ZrVCu2Ga4 (P4mm) by PET-OMat-S (machine-learned potential) (remark: without LO-TO splitting) -> highest phonon wavenumber at q = 0 (without LO–TO splitting) 248 cm⁻¹
HIrS2 (No. 31) by r2SCAN+D3(BJ) -> directionally averaged hole effective mass (harmonic mean) 0.305 m₀, optical transition energy (median) 3.531 eV